First-principles data

crystal; symmetry; functional; optical anisotropy Δn; RI; experiment
magnesite (MgCO3); R-3c; HSE06, of the electrons alone, at long wavelengths; 0.171; 1.616; size of the birefringence = 0.191 (magnesite, at 589 nm, uniaxial negative), refractive index = 1.65 (magnesite, at 589 nm, mean of the principal indices)
AsO2; Pnma, no. 62; HSE06, of the electrons alone, at long wavelengths; 0.107; 1.767; -